DFT results

Q: What does r²SCAN give for PdPt5P [P4/mmm]?
A: The R(450 nm) is 53 %, the R(550 nm) is 59 %, the R(633 nm) is 61 % and the R(650 nm) is 62 %.

Task: estimate the r²SCAN result for LaIrGa₅ [P4/mmm, #123].
Answer: R(450 nm) 54 %, R(550 nm) 51 %, R(633 nm) 59 % and R(650 nm) 60 %